| Compound | Space group | Theory | Phonon free energy at 50 K [meV per atom] | Phonon free energy at 100 K [meV per atom] | Phonon free energy at 200 K [meV per atom] | Phonon free energy at 298 K [meV per atom] | Phonon free energy at 600 K [meV per atom] | Phonon free energy at 1000 K [meV per atom] |
|---|---|---|---|---|---|---|---|---|
| Y2ZnRhO6 | P2_1/c | DFT-r2SCAN | 60 | 59 | 50 | 33 | -57 | -233 |
| Sc2SeO6 | P321 | DFT-r2SCAN | 76 | 76 | 69 | 57 | -16 | -167 |
| Ca2AsI | R-3m | r2SCAN+rVV10 | 24 | 19 | -5 | -40 | -191 | -452 |
| LaGeBO5 stillwellite | P3_1 | DFT-r2SCAN | 86 | 85 | 76 | 62 | -15 | -169 |
| chantalite (CaAl2SiO4(OH)4) | - | DFT-r2SCAN | 144 | 144 | 139 | 130 | 74 | -48 |
| RbGaH2AsO4F3 | C2/c | DFT-r2SCAN | 102 | 100 | 88 | 69 | -21 | -191 |
| La3MgAlS7 | P63 | DFT-r2SCAN | 38 | 35 | 19 | -7 | -129 | -349 |
| UVO5 | Pbcm | r2SCAN+U | 66 | 64 | 55 | 37 | -52 | -226 |